Computed values

With PET-MAD-S 1.6 (machine-learned potential), we obtain for Mg5ZnO6 (P31m) (+3% biaxial strain in the (10-10) plane) an energy relative to the unstrained cell of 12.14 meV/atom and a mean in-plane stress, positive in tension of 5.665 GPa.
With LDA, we obtain for InAlSn₂O₆ (#146) (-0.5% biaxial strain parallel to (0001)) an electron effective mass of 1.50 electron masses.
With rev-vdW-DF2, we obtain for InGa3Te4 (P3m1) a formation energy of -0.30 eV per atom.
With HSE06@PBE, we obtain for anti-CdCl2-type dicesium oxide (#166) ((0001) in-plane biaxial strain of -3.6%, no out-of-plane cell relaxation) a calculated band gap of 2.61 eV. Experimentally, unstrained Cs2O (R-3m) has a band gap of 2.0 eV (approximate).
With PET-OMat-S (machine-learned potential), we obtain for MgCd3S3Se (R3m) an elastic constant C44 of 15.48 GPa.
Calculations on 4H-carborundum with WC yield a hole mass (harmonic mean over directions) of 0.620 m_e. As measured, SiC (P63mc) has a hole mass of 1 m_e (4H, density-of-states).
Calculations on TaNBr (P-3m1) with PBE+D3(BJ) yield a density of 8.784 g/cm³, a mean distance to the nearest neighbour of 2.333 Å, a lattice constant a of 3.208 Å, a lattice constant c of 23.32 Å and a mean distance from the N site to its 6 nearest neighbours of 2.483 Å.
Calculations on Ag₂I₃ (#167) with GFN1-xTB (tight binding) (remark: without LO-TO splitting) yield a highest zone-center phonon of 148 cm⁻¹.
Calculations on Hf₂TiCN₂ (#156) (+0.5% biaxial strain parallel to (11-20)) with GGA-PBE yield a lattice constant a of 3.200 Å, a lattice constant c of 7.760 Å, a density of 10.78 g/cm³, a mean distance to the nearest neighbour of 2.219 Å, a shortest distance from N to its first shell of neighbours of 2.215 Å and a longest distance from N to its first shell of neighbours of 2.341 Å.
Calculations on ScBiAl₂O₆ (#146) with GGA-PBE yield a bulk modulus of 154 GPa.
With MACE-MPA-0+D3(BJ) (machine-learned potential), we obtain for Zn2ScAl3O8 (Cm) a bulk modulus of 190 GPa.
With GGA-PBEsol, we obtain for LaGa2 (P6/mmm) (on the lattice of LaCu2) (remark: without LO-TO splitting) a highest zone-center phonon of 258 cm⁻¹.
With GGA-PBE, we obtain for TiMo₃Fe₈ (#156) (uniaxially strained by -1.5% along [0001], zero transverse strain) a calculated band gap of 0.00 eV.
Calculations on BeTeO₄ (#82) (+1.8% shear, axes [100] and [001]) with r²SCAN yield a lowest optical phonon at the zone centre (negative if imaginary) of 157.4 cm⁻¹, a mean electronic relative permittivity of 2.861 and a long-wavelength refractive index (mean over directions) of 1.691.
Calculations on Zr₂HfO₆ (#164) with AM05 yield an electron effective mass of 0.87 electron masses.
With LDA, we obtain for double perovskite Ba₂MgOsO₆ (under 3 GPa) a magnetic moment of 0.00 μB per atom.